First-principles data

CaLaRh2 (space group Fm-3m, No. 225) by GGA-PBEsol => formation energy from the elements -0.44 eV per atom
CaPS3 (space group R-3) by PET-OMAD-S+D3(BJ) (machine-learned potential) => formation energy from the elements -1.17 eV per atom
BaCaAuAs (space group F-43m, No. 216) by r²SCAN => formation energy from the elements -1.06 eV per atom
SrAlSi (space group Cmcm, No. 63) by GGA-PBEsol => formation energy from the elements -0.31 eV per atom
Pt2B (space group P6_3/mmc, No. 194) by DFT-LDA => formation energy from the elements -0.19 eV per atom
Pb2HgSSe2 (space group P3m1, No. 156) by GGA-PBEsol => formation energy from the elements -0.26 eV per atom
BaAg2SnTe4 (space group I222) by optB88-vdW => formation energy from the elements -0.58 eV per atom
TiPd2 (space group Immm, No. 71) by r²SCAN => formation energy from the elements -0.66 eV per atom
Sr2GaSbO6 (space group I4/m) by GGA-PBEsol => formation energy from the elements -2.31 eV per atom
CoCuSn4 (space group P4/mmm, No. 123) by MACE-MPA-0 (machine-learned potential) => formation energy from the elements -0.03 eV per atom
CsYS2O8 (space group P-3m1, No. 164) by r²SCAN => formation energy from the elements -2.28 eV per atom
Rb3ClI2 (space group P-3m1, No. 164) by TM => formation energy from the elements -1.82 eV per atom
CuNiGaAl (space group P4mm) by HSE => formation energy from the elements -0.38 eV per atom
La3Zn2 (space group I4/mmm, No. 139) by DFT-LDA => formation energy from the elements -0.22 eV per atom
Hf4NbMoC6 (space group C2/m, No. 12) by r²SCAN => formation energy from the elements -0.89 eV per atom
Ag4Au2In (space group Cm, No. 8) by PET-OMAD-S (machine-learned potential) => formation energy from the elements -0.08 eV per atom
NiPdZn5 (space group P4/mmm, No. 123) by MACE-MPA-0 (machine-learned potential) (remark: doubtful: it relaxed to a cell whose proportions differ from the given one's by over 8%) => formation energy from the elements -0.20 eV per atom
Cu2ZnSiSeSTe2 (space group Cm, No. 8) by MACE-MPA-0 (machine-learned potential) => formation energy from the elements -0.31 eV per atom
BeHg3Te3S (space group R3m, No. 160) by r²SCAN => formation energy from the elements -0.27 eV per atom
HfZrInN (space group P-3m1) by HSE => formation energy from the elements -1.14 eV per atom
KNaSrSn (space group F-43m, No. 216) by RPA@r2SCAN => formation energy from the elements -0.35 eV per atom
MgAuCuGa (space group F-43m, No. 216) by revTPSS => formation energy from the elements -0.26 eV per atom
YRu2GeAs (space group I4mm) by MACE-MPA-0 (machine-learned potential) => formation energy from the elements -0.71 eV per atom
RbCrF6 (space group R-3, No. 148) by GGA-PBEsol => formation energy from the elements -2.51 eV per atom
wurtzite BeSe by r2SCAN+D3(BJ) => formation energy from the elements -0.92 eV per atom
HfVSi (space group P4/nmm) by GGA-PBEsol => formation energy from the elements -0.78 eV per atom
Ti3Ni2Ga (space group P4/mmm) by BEEF-vdW => formation energy from the elements -0.38 eV per atom
Mn3ReGa4Si4 (space group I4mm, No. 107) by DFT-LDA (remark: doubtful: it includes the strain energy of another functional's geometry) => formation energy from the elements -0.32 eV per atom
SrLa2Hg3 (space group P4/mmm, No. 123) by HSE => formation energy from the elements -0.59 eV per atom
NbWCN (space group I4_1md, No. 109) by vdW-DF2 => formation energy from the elements -0.26 eV per atom
TiTaCSi (space group Pmm2, No. 25) by PET-MAD-S 1.6 (machine-learned potential) => formation energy from the elements -0.34 eV per atom
MgRu2Al3 (space group P4/mmm, No. 123) by OFR2 => formation energy from the elements -0.51 eV per atom